First-principles data

When Ga2BaGeS6 (space group C2/c, no. 15) is calculated with r2SCAN+rVV10, the mean atomic volume is 25.5 Å^3/atom. When Ca2Mg3Pd (space group R-3m) is calculated with r2SCAN meta-GGA, the interband part of Im ε(ω) at a photon energy of 3 eV is 4.0 and the interband part of Im ε(ω) at a photon energy of 5 eV is 2.7.